Calculated properties

Within r2SCAN, Si6 Ta1 W2 [C222] is found to have a second-order elastic constant C11 of 424 GPa, a second-order elastic constant C12 of 80.0 GPa, a second-order elastic constant C13 of 126 GPa, a second-order elastic constant C22 of 450 GPa, a second-order elastic constant C23 of 116 GPa and a second-order elastic constant C33 of 493 GPa. O17 Pb15 Ti1 [Pmm2] was studied in r2SCAN+rVV10, where its second-order elastic constant C44 equals 25.6 GPa, its second-order elastic constant C55 equals 24.3 GPa and its second-order elastic constant C66 equals 64.4 GPa. Within r2SCAN, Mo2 Ta1 [Cmcm] is found to have a second-order elastic constant C44 of 148 GPa, a second-order elastic constant C55 of 95.6 GPa and a second-order elastic constant C66 of 92.4 GPa. BaPt(PO4)2 [C2/m] was studied in r2SCAN, where its second-order elastic constant C46 equals -12.4 GPa.